r²SCAN+rVV10 run on fluorinated (110) face of rutile-phase GeO₂ with, per square nanometer, 5.6 terminal and 5.6 bridging fluorine atoms and an additional 0.9 adsorbed HF, 1.07 nm^2 surface supercell (remark: sensitive to the slab's thickness) finished: mean QTAIM (Bader) atomic charge of added F bonded to 1 H = -0.74 e, d(F-H), mean for added F bonded to 1 H = 0.930 Å
r²SCAN-D4/SMD//B3LYP-D4 run on aqueous cleavage of the Si-N bond of Si(OPO(OH)2)(OH)2-NHSiH3 (a cluster model of nitride in phosphoric acid) by H2PO4⁻, plus 3 explicit H2O, etchant conc. 1 M, proceeding associatively (remark: this method missed its lab check; the change with temperature is unreliable; ωB97M-V's Si-N barriers are far below those from measured etch rates) finished: log₁₀(k_TST/s⁻¹) per bond (80 °C, [etchant] = 1 M) = 7.3, log₁₀(k_TST/s⁻¹) per bond (160 °C, [etchant] = 1 M) = 8.3
B3LYP-D4/C-PCM run on fourth transition state in the aqueous cleavage of the Si-O bond of SiF3-OSi(OH)3 (a cluster model of SiO2) by acid hydrolysis with H3O⁺, 4 further explicit waters, etchant at 1 mol/L, associative path; at this point: Si-O breaks finished: Si–O distance to the leaving group = 2.196 Å, abs(ν_imag) = 124 cm-1
r²SCAN+rVV10 run on SF6 adsorbed on hydroxylated wurtzite ZnO(0001), with 5.6 bridging OH per nm², coverage 0.92 per nm², intact (remark: the slab has an unscreened polarization field) finished: d_min(F_ads···Zn_surf), nonbonded = 2.89 Å, largest adsorption-induced change in S-F bond length = 0.005 Å
r²SCAN+rVV10 with HSE06 band edges run on triclinic ordered GeSe₀.₂₅S₀.₇₅ (space group P1̄, No. 2), Pt(Ge), at the 2i position of the ordered alloy, a site surrounded by 2 S and 1 Se atoms at 2.48 Å on average (remark: spin-orbit coupling matters here, and is left out; less sure for a partly filled d or f shell) finished: (+/0) CTL above the VBM = 0.15 eV, (+/0) CTL below the CBM = 1.46 eV
HSE06 ΔSCF on r²SCAN+rVV10 geometries run on hydroxylated bixbyite Y2O3(111), with 3.1 bridging OH per nm², surface Y atom (bonded to 6 O, and to O of the adsorbate; 1.5 Å below the adsorbate-free surface's top heavy atom) beside reacted acetic acid (split into C2H3O2 (on Y) and H (on O)), coverage 0.52 per nm² (remark: its lab check passed, but had no case like this; its calibration, in a metal, may not carry over; other products may be lower; less sure for a transition metal in a compound) finished: BE(Y 3d5/2) relative to E_vac of the surface prior to adsorption (single-line experimental calibration) = 160.53 eV
rev-vdW-DF2 run on CO adsorbed on Al/Cu-terminated θ-CuAl₂(101) finished: ZPE change on adsorption = 0.03 eV, adsorbate net charge from Bader charge analysis = -2.18 e, adsorption-induced work function change at a coverage of one adsorbate per 1.41 nm² = 0.02 eV, highest harmonic wavenumber of the adsorbate = 1118 cm-1
HSE06 on r²SCAN geometries run on amorphous In-Ga-Zn-O (In:Ga:Zn = 5:1:6), O atom (bonded to 1 Ga and 3 Zn; to 1 Ga and 2 Zn without the defect; 3.16 Å from the defect) at interstitial H (charge -1; as H on metal; nearest metals Zn at 1.6 Å, In at 2.6 Å, Zn at 2.7 Å, Ga at 3.1 Å and Zn at 3.1 Å) (remark: such values missed their lab check; a learned potential made the glass; usually not the lowest form at this charge; includes a lasting rearrangement of the glass) finished: ¹⁷O quadrupolar coupling constant C_Q = 3.09 MHz